First-principles data

Formula, Symmetry, System, Method, Calculated smallest direct gap [eV]
Cs2Al2P2S, "C2/m, no. 12", -1% biaxial strain in the (001) plane, SCAN, 2.415